Simulation summary

formula & symmetry & system & theory & result \\
\hline
Pd2Cu2Zn3Sn & Fmmm & - & DFT (PBEsol) & crystal density 9.59 g cm⁻³; Fermi-level density of states 0.28 per eV per atom \\
RaLiCl$_{3}$ & P4/mbm, #127 & - & DFT (r2SCAN) & decomposition energy ΔE$_{d}$ (compound minus competing phases) 17 meV/atom \\
AcBr3 & P63/m & - & r2SCAN+rVV10 & ω$_{max}$(Γ) without LO-TO splitting 155 cm⁻¹; position of the strongest Raman peak between 120 and 400 cm⁻¹ 126 cm⁻¹; dS/dΩ of the strongest Raman line within 120–400 cm⁻¹ 95.8 10⁻⁹ per cm and steradian; total Raman dS/dΩ (non-LO modes, 120–400 cm⁻¹) 148.7 10⁻⁹ per cm and steradian; integrated intensity of the strongest Raman peak between 120 and 400 cm⁻¹ relative to the whole spectrum 36 % \\
Al$_{12}$Ag$_{2}$Sr$_{7}$O$_{24}$ & R3m, #160 & - & DFT (r2SCAN) & crystal density 3.00 g cm⁻³; decomposition energy ΔE$_{d}$ (compound minus competing phases) 82 meV/atom; cohesion energy 5.92 eV/atom \\
SnMgLaH & P$\bar{6}$m2, #187 & - & DFT (r2SCAN) & decomposition energy ΔE$_{d}$ (compound minus competing phases) 44 meV/atom \\
MgK$_{4}$Sb$_{2}$ & R$\bar{3}$m, #166 & element: K & PBEsol, harmonic & lowest q = 0 optical phonon frequency ω calculated with PBEsol (imaginary frequencies given as negative) 27 cm⁻¹; PBEsol maximum zone-center phonon frequency without the nonanalytic term 366 cm⁻¹; lowest phonon frequency at cell-doubling q-points (PBEsol, negative if imaginary) 15 cm⁻¹; most negative imaginary-mode wavenumber calculated with the PBEsol functional (0 if none) 0 cm⁻¹; highest phonon frequency calculated with PBEsol 373 cm⁻¹; PBEsol mean phonon frequency ⟨ω⟩ 99 cm⁻¹ \\
OsFeSi$_{2}$ & Fm$\bar{3}$m, #225 & - & DFT (r2SCAN) & enthalpy of formation -0.26 eV/atom \\
caesium tin chloride & R3m, #160 & - & r2SCAN+rVV10 & lowest optical phonon frequency at Γ 30 cm⁻¹; highest zone-centre phonon wavenumber with the longitudinal-optical (LO) correction 240 cm⁻¹; average polar-mode frequency ⟨ω⟩ 57 cm⁻¹ \\